Within r²SCAN shifted to the HSE06 gap, CuGaSnS4 in I-4, no. 82 is found to have a computed optical absorption onset relative to Eg of 0.03 eV, a direct optical absorption onset E_onset at 10 μm⁻¹ of 2.69 eV, a 589 nm absorption coefficient due to k-conserving transitions of 0.70 per μm and a photovoltaic efficiency limit of a 0.5 μm film from direct optical transitions of 19.7 %. La3Mg3IrIn2 in P-62m, no. 189 was studied in r²SCAN, where its ρλ figure of merit along the worst transport axis equals 30.4 ×10⁻¹⁶ Ω m² and its charge-current spin polarization Pj equals 8 %. BiGaV2O8 in P-3m1, no. 164 was studied in r²SCAN, where its B/G ratio equals 3.35, its P-wave velocity VP equals 5.60 km/s, its transverse acoustic velocity equals 2.59 km/s, its Debye velocity equals 2.92 km/s, its T_Debye equals 362 K and its κph,min equals 1.0 W/(m K). Pt2InGe2 in C2/m, no. 12 was studied in r²SCAN, where its 5d-projected electron count per Pt site in the occupied bands equals 9.0, its mean energy of the filled platinum 5d states measured from the Fermi level equals -4.10 eV, its 5s-projected electron count per In site in the occupied bands equals 1.3, its mean energy of the filled indium 5s states measured from the Fermi level equals -5.30 eV, its 5p-projected electron count per In site in the occupied bands equals 1.7 and its mean energy of the filled indium 5p states measured from the Fermi level equals -4.56 eV. MgIr4Ge6 in I-42m was studied in r²SCAN, where its bare conduction-electron plasma energy Ep equals 3.11 eV, its minimum unscreened plasma energy over polarizations equals 1.61 eV, its energy of the lowest plasmon mode equals 19.93 eV, its fraction of incident sunlight absorbed by an opaque specimen equals 56 %, its T_lum (film thickness 10 nm) equals 34 % and its spectral width of the hyperbolic regime equals 0.00 eV. Within r²SCAN, Ag4Au4Al in I4/mmm, no. 139 is found to have an ε′(633 nm) of -18 and an imaginary part of the dielectric constant at a wavelength of 633 nm of 5.3. The 121Sb Mössbauer resonance in Sc12Ni5Sb in Immm, no. 71 was studied in r²SCAN, where its isomer shift at Sb nuclei (InSb standard) equals 1.97 mm/s, its Sb quadrupole coupling constant equals -2.38 mm/s, its Vzz at the Sb nucleus equals 5.42 ×10²¹ V/m² and its quadrupole asymmetry parameter for antimony equals 0.13. ZrTiMoPd in F-43m, no. 216 was studied in r²SCAN, where its 4d-projected electron count per Pd site in the occupied bands equals 9.1 and its mean energy of the filled palladium 4d states measured from the Fermi level equals -4.09 eV. SrMg2Ag in Cmcm, no. 63 was studied in r²SCAN, where its plasma frequency equals 4.47 eV, its rms electron group velocity at EF equals 6.22 ×10⁵ m/s, its ρ0λ product equals 16.9 ×10⁻¹⁶ Ω m², its minimum plasma frequency equals 3.60 eV, its ωp,max equals 4.87 eV and its resistivity × MFP along the best axis equals 13.9 ×10⁻¹⁶ Ω m². Sr5CaAl2O8F2 in Fmm2, no. 42 was studied in r²SCAN shifted to the HSE06 gap, where its long-wavelength refractive index equals 1.75, its high-frequency dielectric constant equals 3.08, its RI at 589 nm equals 1.77, its long-wavelength Δn equals 0.008, its birefringence (λ = 589 nm) equals 0.009 and its Vd equals 53. Within r²SCAN, BaCa6O(PO4)4 in R-3m, no. 166 is found to have a B/G ratio of 1.95, a P-wave velocity VP of 6.89 km/s, a transverse acoustic velocity of 3.80 km/s, a Debye velocity of 4.24 km/s, a T_Debye of 536 K and a κph,min of 1.5 W/(m K). Within r²SCAN, MgRh4Zn2Ga in P4/mmm, no. 123 is found to have an absorption cross section per particle volume (C_abs/V) for a small sphere immersed in water, 400 to 700 nm of 19 μm²/μm³ and an absorption cross section per particle volume (C_abs/V) for a small sphere immersed in water, 700 to 1350 nm of 7.8 μm²/μm³.